DFT results

- otherwise H-covered Si(110), reaction Br* + H* → HBr(g) (recombinative desorption) at two bonded surface atoms (Si-Br and Ge-H), 1.25 nm² cell: RPBE//r2SCAN+rVV10 (remark: r2SCAN+rVV10 missed its lab check on barriers) reaction barrier 2.10 eV, reverse barrier height with respect to the products in their adsorbed state 0.03 eV, energetic span of the reaction path, desorption included (largest rise from any state to a later one) 2.10 eV
- β-Si<sub>3</sub>N<sub>4</sub>(0001) with surface group densities of 6.0 nm⁻² (OH) and 6.0 nm⁻² (NH), reaction Ru(tmm)(CO)3 → Ru(tmm)(CO)2* + CO (Ru(tmm)(CO)3 = tricarbonyl(trimethylenemethane)ruthenium), 1.50 nm² of surface per supercell: r2SCAN+rVV10 (remark: this method missed its lab check on barriers; the slab has a lower form) activation barrier relative to the adsorbed state 1.80 eV, transition-state level, with the zero of energy at the separated reactants 1.13 eV
- otherwise H-covered Si(001)-2×1, with one C atom just under the site, reaction Si2H6(g) → SiH3* + SiH3* (dissociative adsorption) at the two atoms of one dimer (bare Si and bare Si), 2.36 nm² cell: HSE06-D3(BJ)//r2SCAN+rVV10 with a CCSD(T) cluster correction (remark: r2SCAN+rVV10 missed its lab check on barriers; a lower path may exist) E<sub>a</sub> from the adsorbed state 0.73 eV, ΔE‡ measured from the infinitely separated reactants 0.20 eV, energy barrier of the reverse step 3.00 eV, overall barrier height, largest energy difference between any state and a later, higher one 0.73 eV
- hydroxyl-covered α-Al<sub>2</sub>O<sub>3</sub>(0001) surface bearing 15.3 bridging OH groups nm⁻², reaction O-H* + O-Si(SiCl3)Cl2* → (O)2Si(SiCl3)Cl* + HCl (later ligand exchange; following O-H* + Si2Cl6 → O-Si(SiCl3)Cl2* + HCl; the grafted Si is bonded to one O and two OH of the surface; SiCl3 = trichlorosilyl), slab model with a 1.37 nm² lateral cell: ωB97M-V//r2SCAN+rVV10 (remark: r2SCAN+rVV10 missed its lab check on barriers; a lower path may exist; other bonds change too; the products lie above the transition state; the saddle covers only part of the step) reaction barrier 0.50 eV, energetic span of the reaction path, desorption included (largest rise from any state to a later one) 0.90 eV
- otherwise H-saturated Si(001)(2×1) containing SB steps without rebonding, reaction SiCl4(g) → SiCl3* + Cl* (dissociative adsorption) at two neighbouring atoms of a step's edge (bare Si and bare Si), slab model with a 4.73 nm² lateral cell: RPBE//r2SCAN+rVV10 (remark: r2SCAN+rVV10 missed its lab check on barriers; a spin crossing wasn't calculated) E<sub>a</sub> from the adsorbed state 1.14 eV, ΔE‡ measured from the infinitely separated reactants 1.39 eV, energy barrier of the reverse step 2.37 eV, overall barrier height, largest energy difference between any state and a later, higher one 1.39 eV
- clean Mo(110) surface, reaction Mo(C6H6)2 → C12H11Mo* + H* (by C-H scission) at a full inhibitor layer of (dimethylamino)trimethylsilane (bound by SiMe3(NMe2) → SiC5H14N* + ½ H2; 2.0 per nm²), less one molecule per cell,, 1.54 nm² of surface per supercell: r2SCAN+rVV10 (remark: not checked against measurements) activation barrier relative to the adsorbed state 0.11 eV
- clean (110)-oriented GaAs surface, reaction Zn (adatom) + Ga (top layer) → Zn (top layer) + Ga (adatom) (an adatom's exchange into the top layer), slab model with a 1.35 nm² lateral cell: r2SCAN+rVV10 (remark: not checked against measurements) reaction barrier 1.12 eV, energy barrier of the reverse step 0.97 eV
- hydroxylated monoclinic-phase ZrO<sub>2</sub> (-111), bridging OH site density 4.5 per nm², reaction O-H* + O-Hf(NMe2)3* → (O)2Hf(NMe2)2* + HNMe2 (later ligand exchange; following O-H* + Hf(NMe2)4 → O-Hf(NMe2)3* + HNMe2; the grafted Hf is bonded to two O of the surface), slab model with a 1.33 nm² lateral cell: r2SCAN+rVV10 (remark: this method missed its lab check on barriers; may be largely strain) reaction barrier 1.20 eV, reverse barrier height with respect to the products in their adsorbed state 1.02 eV
- amorphous SiO<sub>2</sub> film surface with an areal OH density of 4.1/nm², reaction O-H* + Ru(EtCp)(dmpd) → O-Ru(dmpd)* + EtCpH (Ru(EtCp)(dmpd) = (2,4-dimethylpentadienyl)(ethylcyclopentadienyl)ruthenium), 1.45 nm² of surface per supercell: ωB97M-V//r2SCAN+rVV10 (remark: r2SCAN+rVV10 missed its lab check on barriers; an approximate top, which may be no true saddle; one patch of a glass that a learned potential made; the saddle may be that of another motion; the slab has a lower form) activation barrier relative to the adsorbed state 1.65 eV, transition-state level, with the zero of energy at the separated reactants 0.33 eV
- otherwise unpassivated GaN(10-10) surface, reaction C2H5* + H* → C2H6(g) (recombinative desorption) at two bonded surface atoms (Ga-C2H5 and N-H), slab model with a 1.32 nm² lateral cell: ωB97M-V//r2SCAN+rVV10 (remark: r2SCAN+rVV10 missed its lab check on barriers) reaction barrier 2.61 eV, reverse barrier height with respect to the products in their adsorbed state 1.20 eV
- HfF<sub>4</sub>(100) with a single extra HfF<sub>4</sub> formula unit, ligand transfer F* + AlCl(CH3)2 → Cl* + AlF(CH3)2, which hands Cl to the added Hf atom (originally bonded to 6 F), periodic surface cell, 1.52 nm² in area: rev-vdW-DF2//r2SCAN+rVV10 (remark: r2SCAN+rVV10 missed its lab check on barriers; a barrierless path may exist; a higher saddle may lie on the way; a lower path may exist) E<sub>a</sub> from the adsorbed state 0.34 eV, relative energy of the transition state, with the separated reactants as zero -1.10 eV, energy barrier of the back reaction from the adsorbed products 0.51 eV, effective barrier including desorption, defined as the largest rise from any state to a later state 1.65 eV
- TiO<sub>2</sub> (anatase, clean (101) surface), reaction Hf(NMe2)3* → Hf(NMe2)2* + NMe2* (further dissociation; following Hf(NMe2)4 → Hf(NMe2)3* + NMe2*; the grafted Hf is bonded to three O of the surface), slab model with a 1.16 nm² lateral cell: RPBE//r2SCAN+rVV10 (remark: not checked against measurements) reaction barrier 2.17 eV, energy barrier of the reverse step 1.79 eV, overall barrier height, largest energy difference between any state and a later, higher one 2.53 eV
- clean GaAs(110), reaction Sn (adatom) + Ga (top layer) → Sn (top layer) + Ga (adatom) (an adatom's exchange into the top layer), 1.35 nm² cell: rev-vdW-DF2//r2SCAN+rVV10 (remark: not checked against measurements) reaction barrier 0.99 eV, energy barrier of the reverse step 1.13 eV
- otherwise uncovered germanium (001) surface with 2×1 periodicity, reaction BH2* → BH* + H* (decomposition of an adsorbed fragment; the group's H moves to a surface Ge atom that is two bonds from its site, and its B atom bonds to a surface Sn atom that is bonded to its site) at the two atoms of one dimer (Ge-BH2 and Sn-H), slab model with a 2.56 nm² lateral cell: HSE06-D3(BJ)//r2SCAN+rVV10 (remark: r2SCAN+rVV10 missed its lab check on barriers; the surface rearranged as it relaxed) reaction barrier 1.92 eV, energy barrier of the reverse step 0.95 eV
- amorphous AlOF, ligand transfer F* + Si(CH3)4 → CH3* + SiF(CH3)3, which hands CH3 to a top Al atom (originally bonded to 4 F and 2 O), periodic surface cell, 1.39 nm² in area: ωB97M-V//r2SCAN+rVV10 (remark: r2SCAN+rVV10 missed its lab check on barriers; one site of one small amorphous model; the starting site has a lower form) E<sub>a</sub> from the adsorbed state 1.98 eV, relative energy of the transition state, with the separated reactants as zero 1.36 eV, energy barrier of the back reaction from the adsorbed products 1.05 eV, effective barrier including desorption, defined as the largest rise from any state to a later state 1.98 eV
- amorphous WO3 with 4.1 OH per nm² (a model of tungsten's native oxide), carrying the product of O-H* + Ru(EtCp)2 → O-Ru(EtCp)* + EtCpH, reaction Ru(EtCp)* + H2 → RuH(EtCp)* + H* (with that H on an atom that held the fragment), 1.46 nm² of surface per supercell: optB88-vdW//r2SCAN+rVV10 (remark: not checked against measurements; may be too low, as electrons probably enter the slab's coarsely sampled conduction band; one patch of a glass that a learned potential made) activation barrier relative to the adsorbed state 1.27 eV, transition-state level, with the zero of energy at the separated reactants 0.93 eV, adsorbed-product state energy with respect to the isolated reactants 0.36 eV